DD-RSH-CAM gives a Te substitutional on Sb in zinc-blende gallium antimonide (F-43m) (remark: this method missed its lab check) a highest stable charge state of 1 e and a lowest stable defect charge state of 0.00 e.

r2SCAN+rVV10 predicts that the etch step *AlH + *H → AlH2(g) (the Al is an adatom, and takes H from the terrace) on Al(111) with 3.6 H per nm² on its terrace (1.10 nm² cell) (remark: not checked against measurements) has a barrier height measured from the initial state of the reaction path of 0.14 eV and a barrier for the reverse step, starting from the adsorbed products of 0.81 eV.

r2SCAN predicts that Na diffusion by exchange with a vacancy in molybdenum (Im-3m) (on Mo's site, paired with a vacancy of Mo) has a net atomic charge of Na from Bader analysis, lowest-energy state of 0.71 e, a Na magnetic moment in the lowest-energy configuration of 0.0 μ_B, a ground-state relaxation volume of -3.7 Å^3 and a nearest sodium-molybdenum separation in the lowest-energy state of 2.73 Å.

HSE06 predicts that a Ti substitutional on Si in sinoite (disilicon dinitride oxide) (remark: this charge state isn't settled) has a d_min(Ti–O), q = 0 of 1.78 Å, an off-center distance of the Ti dopant, charge state 0 of 0.09 Å, a d_min(Ti–O), q = -1 of 1.83 Å, an off-center distance of the Ti dopant, charge state -1 of 0.20 Å, a d_min(Ti–N), q = -3 of 1.99 Å and an off-center distance of the Ti dopant, charge state -3 of 0.49 Å.

CCSD(T)//ωB97X-D3(BJ) predicts that the gas-phase dissociative electron attachment e⁻ + MgH → Mg + H⁻ (remark: not checked against measurements) has a thermodynamic energy threshold E_thr at 0 K of 0.54 eV.

B2GP-PLYP-D3(BJ)//ωB97X-D3(BJ) gives the gas-phase bond fission of HfF3Cl yielding HfF2Cl + F (remark: not checked against measurements) a bond cleavage energy at 0 K of 6.90 eV.

r2SCAN+rVV10 predicts that Ti-substituted Hf0.5Zr0.5O2 with the tetragonal P42/nmc structure and an Ti cation fraction of 9.38% (stress-free, one quasi-random Zr15Hf14Ti3O64 cell) has an effective coordination number of O of 3.1 and a mean O bond length of 2.106 Å.

PBEsol on HSE06 geometries gives Mo on a lattice site in diamond cubic silicon (Fd-3m) (charge -1, spin 1/2, about D2d symmetry, nucleus: Si with 3 Si at 2.35 to 2.36 Å and 1 Mo at 2.41 Å, 2.41 Å from the atom with the most spin, mean of 4 alike) a spin-up minus spin-down electron count in the atom's Voronoi cell of 0.017 electrons.

HSE06 on r2SCAN geometries gives Ge on Si's site at the coherent twin boundary on (111) in SiC (F-43m) (a rotation twin, charge 0) (remark: not checked against measurements) an E_seg at the site nearest the fault plane, negative for binding of -0.018 eV.

r2SCAN+rVV10 gives the reaction [CH3O3S]* + HfCp(NMe2)3 → NMe2* + [CH3O3S]Hf(C5H5)(NMe2)2* (HfCp(NMe2)3 = (cyclopentadienyl)tris(dimethylamido)hafnium) at a full inhibitor layer of methanesulfonic acid (bound by MeSO3H + OH* → CH3SO3* + H2O; 4.2 per nm²), less one molecule per cell, on a-HfO2 (6.7 OH/nm²) (1.19 nm² cell) (remark: not checked against measurements; one patch of a glass that a learned potential made; the reference layer relaxed to a lower form) a reaction energy from the separated reactants to the adsorbed products of -0.49 eV.

r2SCAN+rVV10 predicts that Hf(NEtMe)4 adsorbed on Si0.5Ge0.5(100)-(2×1), with one H on each dimer atom (coverage 0.41 per nm², intact) (remark: not checked against measurements; one random arrangement of the alloy) has an energy of adsorption, negative when adsorption is favorable of -0.74 eV.

DD-PBE0 on HSE06 geometries predicts that a Fe substitutional on Ti in anatase (titanium dioxide) (charge 0, spin 2, about D2d symmetry, nucleus: Ti with 6 O at 1.88 to 2.01 Å, 3.04 Å from the atom with the most spin, mean of 4 alike) (remark: hardly checked against measurements for such a metal) has a ⁴⁷Ti Fermi contact term a_iso of -0.77 MHz and a ⁴⁷Ti anisotropic hyperfine coupling b (A∥ = a + 2b) of -0.23 MHz.

TASK on r2SCAN geometries gives 4H-SiC (P63mc) with Bi on 2.78% of the Si sites (1.3×10²¹ cm⁻³) (periodic array of neutral dopants, site beside 4 C (quasi-cubic), at the undoped r2SCAN lattice, site symmetry 3m, no spin-orbit coupling) (remark: not checked against measurements; another form is close in energy, and other methods may prefer it; its carriers are neither clearly free nor bound) a mean energy of the Bi s level in the conduction band (above the valence band edge) of 2.96 eV, a bottom of the Bi s level in the conduction band (above the valence band edge) of 2.66 eV, a top of the Bi s level in the conduction band (above the valence band edge) of 3.37 eV, a filling of the Bi s level in the conduction band of 47 % and a share on Bi of the Bi s level in the conduction band of 30 %.

RPBE on r2SCAN+rVV10 geometries gives single Cd atom on freestanding monolayer h-BN with a divacancy (remark: not checked against measurements; leaving the opening costs more) a permeation barrier across the sheet, referenced to the landing site of 0.07 eV.

r2SCAN ΔSCF predicts that an O atom (of a hydroxyl; neighbours In at 2.19 Å (which has 6 O), In at 2.20 Å (6 O); H at 0.965 Å; 0.97 Å from the defect) at interstitial H (charge +1; as a hydroxyl; nearest metals In at 2.7 Å, In at 2.7 Å, Ga at 2.9 Å, In at 3.6 Å and Ga at 4.0 Å) in low-density amorphous InGaZnO4 (5.53 g/cm³) (remark: a learned potential made the glass; without the cell's charged background, about 0.2 eV higher per unit of positive charge) has an oxygen 1s core-level binding energy minus its mean value in the film without defects of 1.08 eV.

LAK on r2SCAN geometries predicts that an O atom (bonded to 3 Ga; 2.80 Å from the defect) at an O vacancy holding one H (charge +1; as H on metal; the missing O was bonded to 3 Ga; nearest metals Ga at 1.7 Å, Ga at 1.9 Å, Ga at 2.1 Å, Ga at 3.3 Å and Ga at 3.4 Å) in amorphous-phase Ga2O3 (remark: such values missed their lab check; a learned potential made the glass) has a C_Q(¹⁷O) of 6.24 MHz.